First-principles data

## Ag₂Cr₂SiS₆ (C2/m)
DFT-r2SCAN results
centre of gravity of the occupied S 3p states with respect to the top of the valence band: -3.01 eV

## TlCdBrCl₂ (Cmcm)
r2SCAN+rVV10 results
centre of gravity of the occupied Br 4p states with respect to the top of the valence band: -1.85 eV
3p orbital population per Cl atom (occupied states): 5.5
centre of gravity of the occupied Cl 3p states with respect to the top of the valence band: -1.83 eV